Simulation summary

Calculations on boron at the germanium position in CaGeTe2 (space group Pm, monoclinic) (1 of 8 replaced) with r²SCAN yield a net spin moment of the cell of 1 μB and a largest spin moment on one atom of 0.417 μB.
With PBEsol, we obtain for the (010) B19′ TiPd surface (11.3 Å thick layer) a surface energy of 2.04 J/m2.
With r²SCAN, we obtain for the (110) FeIr2Ni8 surface (space group C2/m, monoclinic) (10.3 Å thick layer) a net magnetic moment of 0.98 μB/atom.
With PBEsol, we obtain for the (110) Pb4GeTe5 surface (space group I4, tetragonal) (14.2 Å thick layer) a surface energy of 0.31 J/m2.
With HISS, we obtain for the (100) Ru3Co3Ni2Al4 surface (space group P2/m, monoclinic) (12.1 Å thick layer) (remark: doubtful) a work function of 4.53 eV.
Calculations on Zn substituting for Cd (site 5 of 5) in Cd8Se3Te5 (space group Cm) (1 in 16) with HSE06 yield a calculated widest gap near the Fermi level of 1.380 eV and a calculated gap between filled and empty levels of 1.380 eV.
With PBEsol, we obtain for a neutral titanium-on-niobium antisite (site 3 of 3) in Nb3TiC2Sn2 (space group P3m1, trigonal) (32 atoms/cell) a density of states within about 0.4 eV of the Fermi level of 0.538 states/eV per atom.
With HISS, we obtain for Pd substituting for Co in CoSn2 (space group I4/mcm) (1 in 8) a density of states within about 0.4 eV of the Fermi level of 0.317 states/eV per atom.
With optB88-vdW, we obtain for tantalum at the zirconium position (8-fold site) in D88 Zr5Si3 (1 of 20 replaced) a density of states within about 0.4 eV of the Fermi level of 0.546 states/eV per atom.
With PBEsol, we obtain for YFe4Sn6 (space group I-42m) a density of states within about 0.4 eV of the Fermi level of 0.871 states/eV per atom, a spin polarisation near the Fermi level of -28.20 % and a largest spin moment on one atom of 0.303 μB.
Calculations on platinum at the silicon position (10-fold site) in Ta5Si3 (space group Fmmm, orthorhombic) (1 of 12 replaced) with r²SCAN yield a density of states within about 0.4 eV of the Fermi level of 0.317 states/eV per atom.
Calculations on Y2Zn2Al (space group P4/mbm, tetragonal) with WC yield a calculated band gap of 0.00 eV.